First-principles data

compound; space group; case; functional; remark; result
Mn_Al at the Σ5 (210)[001] STGB in L1₂ Al3Sc; -; one solute atom per 1.12 nm²; RPBE; not checked against measurements; Rice-Wang change in cleavage work per impurity atom (negative when embrittling), impurity at its minimum-energy site on either cleaved surface 0.60 eV
a free-standing (110) film of 8 cation layers cut from monoclinic (P21/c) ZrO2; -; with 3 × (O replaced by 2 F) on each face per 39 Å² cell; r2SCAN+rVV10; not checked against measurements; "average net cation charge from Bader analysis in cation layer 1 from the surface, mean of both surfaces 2.74 e; average net cation charge from Bader analysis in cation layer 2 from the surface, mean of both surfaces 2.73 e; average net cation charge from Bader analysis in cation layer 3 from the surface, mean of both surfaces 2.67 e; average net cation charge from Bader analysis in cation layer 4 from the surface, mean of both surfaces 2.67 e"
bare Mo(110); -; "reaction Mo(PhEt)2 → C16H19Mo* + H* (by C-H scission; Mo(PhEt)2 = bis(ethylbenzene)molybdenum) at a full inhibitor layer of aniline (bound by aniline → C6H6N* + ½ H2; 2.6 per nm²), less one molecule per cell,, 1.54 nm² cell, gas at 10 Pa"; transition-state theory on optB88-vdW//r2SCAN+rVV10; "not checked against measurements; a spectator ligand has slipped on or left its metal; a structure isn't fully relaxed; with estimated vibrations"; log10 of the reactive sticking coefficient at 250 °C 0.0
layered hexagonal (held flat) GaN with Be on 12.5% of the cation sites and compensating vacancies on 4.17% of the N sites; -; stress-free, one quasi-random Ga42Be6N46 cell; r2SCAN+rVV10; not checked against measurements; relative energy with respect to the wurtzite phase 448.1 meV per formula unit
an isolated pair of neutral K and Zr atoms; -; lowest electronic state found, relative to the separate atoms; scalar-relativistic Hartree-Fock; not checked against measurements; "pair interaction energy at an interatomic distance of 0.6 Å 809.0 eV; pair interaction energy at an interatomic distance of 0.7 Å 506.5 eV; pair interaction energy at an interatomic distance of 0.8 Å 325.6 eV; pair interaction energy at an interatomic distance of 0.9 Å 211.2 eV; pair interaction energy at an interatomic distance of 1 Å 140.2 eV; pair interaction energy at an interatomic distance of 1.1 Å 95.23 eV"
Σ3 (110)/(114)[1-10] ATGB in CsCl-type IrAl; -; -; r²SCAN; -; "nearest-neighbour Al–Al spacing (minimum) 2.72 Å; nearest-neighbor Al-Ir distance (shortest) 2.46 Å; nearest-neighbour Ir–Ir spacing (minimum) 2.84 Å"
the reaction CH2CHCHCH* → CHCHCHCH* + H* on Si-terminated tetragonal MoSi2(112); -; -; RPBE//rev-vdW-DF2; not checked against measurements; reaction energy relative to isolated adsorbed species, without coadsorbate interactions 0.37 eV
5-cation-layer free-standing R3 HfO2(111) slab; -; indexed on a 5.1 × 5.1 × 5.1 Å cell, with 1 × (F⁻ added on the positive face and O replaced by F on the negative face) per 44 Å² cell; one-shot HSE06 on r2SCAN+rVV10 orbitals and geometries; not checked against measurements; polymorph energy of the bulk from which the slab was cut, measured from the monoclinic (P21/c) bulk 211.0 meV per cation
MgO; Fm-3m; As on Mg's site; HSE06; -; "d_NN(As–O) at q = +3 1.85 Å; displacement of As from the lattice site in charge state +3 0.00 Å; d_NN(As–O) at q = +1 2.11 Å; displacement of As from the lattice site in charge state +1 0.01 Å; d_NN(As–O) at q = 0 2.14 Å; displacement of As from the lattice site in charge state 0 0.01 Å"
α-PdCl2(110); -; reaction Pd* + TMEDA(g) → Pd(TMEDA)* (TMEDA = tetramethylethylenediamine) at a top Pd atom (originally bonded to 4 Cl), 1.55 nm² cell; rev-vdW-DF2//r2SCAN+rVV10; not checked against measurements; reaction energy of the ligand's uptake -1.44 eV
ZnInGaO4; R3m; Sc on the Zn site (Sc_Zn); r²SCAN; -; "d_NN(Sc–O) at q = +1 2.01 Å; displacement of Sc from the lattice site in charge state +1 0.07 Å"
an O vacancy holding two H in amorphous In-Ga oxide (In:Ga = 1:2); -; -; HSE06; "a learned potential made the glass; not checked against measurements; a larger cell would probably lower r2SCAN's barrier at some sites"; "H2 formation barrier standard deviation over sites (lowest single hop from two metal-bound H, defect charge 0) 0.57 eV; standard deviation over sites of the lowest single-jump migration barrier (two metal–H to one metal–H plus OH, charge 0) 0.68 eV"
a 5-atom Sb cluster on graphene; -; unreacted with the surface; rev-vdW-DF2; the same calculation in r2SCAN+rVV10 missed its lab check; energy of the heaped or upright form less the flat-lying form -0.75 eV
gas-phase reaction NbO(NMe2)3 → NbO(NMe2)2 + NMe2; -; -; a collision-limit estimate on PBE0-D3(BJ); not checked against measurements; "log10 of an upper bound on the high-pressure rate constant in s⁻¹ at 200 °C -17.2; log10 of an upper bound on the high-pressure rate constant in s⁻¹ at 300 °C -10.8; log10 of an upper bound on the high-pressure rate constant in s⁻¹ at 400 °C -6.2"
clean Si(001)-(2×1) with a single subsurface Ge dopant atom just under the site; -; reaction SiH3CH3(g) → SiH2CH3* + H* (dissociative adsorption) at the two atoms of one dimer (bare Si and bare Si), 2.36 nm² cell; transition-state theory on r2SCAN+rVV10; this method missed its lab check on barriers; "log k (base 10, s⁻¹) referenced to the adsorbed state, T = 800 °C 10.9; log k (base 10, s⁻¹) referenced to the adsorbed state, T = 1000 °C 11.1"
SiHI* ⟶ SiI* + H* at the Ni-terminated (100) facet of δ-phase Ni2Si (lattice constants b < a < c); -; -; r2SCAN+rVV10//rev-vdW-DF2; "not checked against measurements; a bond is so stretched that an adsorbate may be little more than its pieces"; reaction energy relative to isolated adsorbed species, without coadsorbate interactions 0.16 eV